alpha-alane (AlH3), (11-20) facet, 6.7 Å thick film by PET-OMAD-S+D3(BJ) (machine-learned potential) → surface energy 0.96 J/m^2
TiMoCu2 in Pmn21, (010) surface, 9.6 Å film by PET-OMat-S (machine-learned potential) → surface energy 1.28 J/m^2
w-aluminum nitride, (10-10) facet, 10.8 Å thick film by r2SCAN+D3(BJ) (remark: doubtful: it includes the strain energy of another functional's geometry) → surface energy 2.65 J/m^2
Ca2NF in R-3m, (11-20) surface, 7.1 Å film by GGA-PBE → surface energy 1.10 J/m^2
tetragonal ScAu2 in #139, (100) facet, 3.5 Å thick film by MACE-MPA-0 (machine-learned potential) → surface energy 1.23 J/m^2
L12 AuCu3 in #221, (111) facet, 6.5 Å thick film by GGA-PBEsol (remark: doubtful: the k-mesh, or the interpolation on it, may be too coarse) → surface energy 1.47 J/m^2
tetragonal PbSi2Ge3 in #119, (100) facet, 8.2 Å thick film by LDA (remark: doubtful: it includes the strain energy of another functional's geometry) → surface energy 0.88 J/m^2
orthorhombic Mn2CuAl in #47, (110) facet, 4.3 Å thick film by GGA-PBEsol → surface energy 1.88 J/m^2
monoclinic ordered Sc0.6In0.4N in #12, (100) facet, 4.6 Å thick film by GGA-PBEsol → surface energy 2.39 J/m^2
orthorhombic PdNiGe2 in #31, (100) facet, 7.0 Å thick film by GGA-PBE (remark: doubtful: it includes the strain energy of another functional's geometry) → surface energy 1.22 J/m^2
Mg2CdZn3O6 in P31m, (10-10) surface, 5.0 Å film by GGA-PBEsol → surface energy 1.21 J/m^2
monoclinic RuNiGeSi in #4, (001) facet, 13.9 Å thick film by GGA-PBE (remark: doubtful: it includes the strain energy of another functional's geometry) → surface energy 1.82 J/m^2
hexagonal Tl3InGa2C3 in #189, (10-10) facet, 16.0 Å thick film by GGA-PBEsol → surface energy 1.06 J/m^2
monoclinic Mg3Zn3SSe5 in #8, (010) facet, 12.3 Å thick film by PET-MAD-S 1.6 (machine-learned potential) → surface energy 0.47 J/m^2
rhombohedral LiNbS3 in #148, (11-20) facet, 9.2 Å thick film by LDA (remark: doubtful: it includes the strain energy of another functional's geometry) → surface energy 0.54 J/m^2
tetragonal ordered K0.5Na0.5Au in #123, (110) facet, 5.3 Å thick film by LDA (remark: doubtful: it includes the strain energy of another functional's geometry) → surface energy 0.34 J/m^2
Al2PAs in R3m, (11-20) surface, 13.9 Å film by GGA-PBE → surface energy 0.78 J/m^2
Rh in Fm-3m, (110) surface, 5.3 Å film by GGA-PBE (remark: doubtful: it includes the strain energy of another functional's geometry) → surface energy 2.64 J/m^2
θ-tantalum mononitride, (11-20) facet, 7.4 Å thick film by PET-OMat-S (machine-learned potential) → surface energy 2.61 J/m^2
MgZnO2 in P3m1, (11-20) surface, 6.5 Å film by GGA-PBE (remark: doubtful: it includes the strain energy of another functional's geometry) → surface energy 1.13 J/m^2
half-Heusler yttrium platinum antimonide, (110) facet, 9.2 Å thick film by r²SCAN → surface energy 1.24 J/m^2
rhombohedral Y2ScAlN4 in #160, (11-20) facet, 8.2 Å thick film by GGA-PBE → surface energy 1.94 J/m^2
orthorhombic NiSi (nickel monosilicide) in #59, (001) facet, 14.0 Å thick film by r²SCAN (remark: doubtful: it includes the strain energy of another functional's geometry) → surface energy 2.04 J/m^2
orthorhombic MgZn2Se3 in #44, (010) facet, 12.2 Å thick film by r²SCAN → surface energy 0.42 J/m^2